Ba₄LaIr₃O₁₂ in C2/m, No. 12 / r²SCAN / net spin moment: 0.00 μ_B/atom